First-principles data

LAK on r²SCAN geometries predicts that an H atom (neighbours Zn at 1.62 Å (which has 3 O), In at 1.77 Å (5 O); nearest O at 2.37 and 2.52 Å) at interstitial H (charge -1; as H on metal; nearest metals Zn at 1.6 Å, In at 1.8 Å, Ga at 2.5 Å, Zn at 3.0 Å and In at 3.2 Å) in melt-quenched amorphous InGaZnO4 (quench rate 270 K/ps) (remark: such values missed their lab check, which had only other elements; a learned potential made the glass; usually not the lowest form at this charge) has a ²H NMR quadrupolar coupling parameter C_Q of 0.096 MHz and an EFG tensor asymmetry of 0.17.